r2SCAN predicts that RuYSb in Pnma has an Y 4d partial density of states at the Fermi level per eV per Y atom of 0.34, a Ru 4d partial density of states at the Fermi level per eV per Ru atom of 0.53, a Sb 5s partial density of states at the Fermi level per eV per Sb atom of 0.017 and a Sb 5p partial density of states at the Fermi level per eV per Sb atom of 0.16.